Simulation summary

Crystal	Method	Remark	Result
film of SrHfO3 (010) on ZnAl2Te4 (100)	r2SCAN+rVV10 with HSE06 band edges	-	valence band step from ZnAl2Te4 to SrHfO3 -0.69 eV; conduction band step from ZnAl2Te4 to SrHfO3 2.86 eV
Bi2Ir2O7 (111)/ε-GaSe (0001)	r2SCAN+rVV10	this method failed a lab check: work of separation	work of separation W_sep 0.79 J/m2
PtCoO2 (01−12) covered by Pt (001)	r2SCAN+rVV10	-	work of separation W_sep 2.51 J/m2; work of adhesion (capped at twice the metal surface energy) 2.51 J/m2; wetting angle 90 °; interlayer distance at the interface 1.91 angstrom
baddeleyite-type ZrO2 (−111) covered by Pd (001)	r2SCAN+rVV10 with HSE06 band edges	-	ΦBn 2.13 eV
SrBi2Ta2O9 (100)/WO3 (001)	r2SCAN+rVV10	-	work of separation W_sep 1.15 J/m2; minimum distance across the interface d_min 2.14 angstrom; interface dipole Δ 0.25 eV
C49-type TiSi2 (111) covered by Al (111)	r2SCAN+rVV10	-	work of separation W_sep 1.92 J/m2; work of adhesion (capped at twice the metal surface energy) 1.92 J/m2; wetting angle 30 °; interlayer distance at the interface 1.90 angstrom
TiTe/Si (110) Schottky junction	r2SCAN with HSE06 band edges	this method failed its lab check	ΦBn 0.39 eV; ΦBp 0.73 eV
film of La3TaO7 (110) on YSF (0001)	r2SCAN+rVV10 with HSE06 band edges	-	valence band step from YSF to La3TaO7 -0.93 eV; conduction band step from YSF to La3TaO7 0.46 eV
Fd-3m LuIr2(110) on Fm-3m Na2O(110)	r2SCAN+rVV10 with HSE06 band edges	this method failed a lab check: a barrier's change between two metals on one substrate	ΦBn 0.35 eV; ΦBp 3.24 eV
ScGe2 (010)/GaSe (0001) [P63/mmc]	r2SCAN+rVV10	this method failed a lab check: work of separation	work of separation W_sep 0.62 J/m2
LuIr2 (100) deposited on Sb2S3 (100)	r2SCAN+rVV10 with HSE06 band edges	this method failed a lab check: a barrier's change between two metals on one substrate	ΦBn 1.31 eV; ΦBp 0.48 eV
CoSi (001) covered by Hf (0001)	r2SCAN+rVV10	-	interlayer distance at the interface 2.05 angstrom